At the DFT (r2SCAN) level, SrAgF6 (space group R-3m) shows an ωp of 1.85 eV, a root mean square (RMS) electron velocity on the Fermi surface of 2.72 ×10⁵ m/s, a bulk resistivity × electron mean free path of 39.5 ×10⁻¹⁶ Ω m², a lowest plasma frequency ωp of 1.53 eV, an ωp,max of 2.37 eV and a product of resistivity and electron mean free path along the most favourable axis of 25.8 ×10⁻¹⁶ Ω m².
At the DFT (r2SCAN) level, NbFeCoAl (space group F-43m) shows an electronic density of states at the Fermi level N(EF) of 0.29 per eV per atom.
At the DFT (r2SCAN) level, RbBiBe2F8 (space group R32) shows a calculated minimum direct energy gap of 5.95 eV and a bandgap calculated with spin–orbit coupling (SOC) of 4.89 eV.
According to r²SCAN+rVV10, NaIBr3 (space group P-1) has an effective hole mass along a direction tilted 16° from the normal to the b–c plane of 0.47 m0, a hole mass 19° off the (010) normal of 2.1 m0 and a hole effective mass at 18° from the c axis of 12 m0.